Calculated properties

r2SCAN run on rhombohedral K2Th(BO3)2 (R-3m) finished: formation energy = -2.90 eV/atom
r2SCAN+rVV10 run on rhombohedral Rb3Bi3NpS8 (R-3m) finished: formation energy = -1.12 eV/atom
r2SCAN run on La12InSi6 (Im-3) finished: formation energy = -0.60 eV/atom
r2SCAN run on orthorhombic Sr6NiGa (Amm2) finished: formation energy = -0.07 eV/atom
r2SCAN run on tetragonal Nb2Si (I4/mcm) finished: formation energy = -0.63 eV/atom
r2SCAN+rVV10 run on monoclinic Rb2PuI2Br4 (C2/m) finished: formation energy = -1.70 eV/atom
r2SCAN+rVV10 run on trigonal Rb3KMg2Cl8 (P-3m1) finished: formation energy = -2.22 eV/atom
r2SCAN+U run on LaAgMgFeO6 (Pc) finished: formation energy = -1.95 eV/atom
r2SCAN run on tetragonal Zr2Pt2Cu2InAl (P-4m2) finished: formation energy = -0.74 eV/atom
r2SCAN+rVV10 run on hexagonal RbZnSb (P-6m2) finished: formation energy = -0.49 eV/atom
r2SCAN run on PuPt2Si2 (P4/nmm) finished: formation energy = -1.05 eV/atom
r2SCAN+rVV10 run on monoclinic LiAgBr4 (C2/c) finished: formation energy = -0.69 eV/atom